Simulation summary

| Formula | Space group | Method | Remark | Heat of formation [eV per atom] | experiment |
|---|---|---|---|---|---|
| Zn2SiGeP4 | Pc | MACE-MPA-0 (machine-learned potential) | - | -0.27 | - |
| LaAlO3 | I4/mcm | MS2 | doubtful: it includes the strain energy of another functional's geometry | -3.55 | La2Al2O6 (R-3c): formation enthalpy = -3588 kJ/mol (298 K) |
| hexagonal AlBNSb | #187 | r²SCAN+D3(BJ) | - | 0.30 | - |
| rhombohedral Hf2Zr2CN2 | #160 | SevenNet-l3i5 (machine-learned potential) | - | -1.28 | - |
| monoclinic K2FeS2O6 | #12 | PBE+U | - | -1.92 | - |
| monoclinic BiSb3SeTe5 | #8 | PBE+D3(BJ) | - | -0.13 | - |
| orthorhombic Cs3Cd2CoF9 | #38 | PBE+U | - | -2.68 | - |
| hexagonal WP | #187 | GGA-PBE | - | -0.41 | - |
| HfZr3O8 | Pm | LDA | doubtful: it includes the strain energy of another functional's geometry | -3.89 | - |
| La2Al3In | Pmm2 | GGA-PBEsol | - | -0.47 | - |
| tetragonal CaAl2HfO6 | #123 | LDA | doubtful: it includes the strain energy of another functional's geometry | -3.29 | - |
| tetragonal AuAgZn2 | #123 | optB88-vdW | doubtful: it includes the strain energy of another functional's geometry | -0.11 | - |
| TaNb | Cmmm | GGA-PBE | - | 0.01 | - |
| monoclinic Li4NiPdAs4 | #12 | PET-OMat-S (machine-learned potential) | - | -0.48 | - |
| Zn6S5Te | P3m1 | GGA-PBEsol | - | -0.70 | - |
| monoclinic MgInS2I | #10 | PET-MAD-S 1.6 (machine-learned potential) | - | -0.88 | - |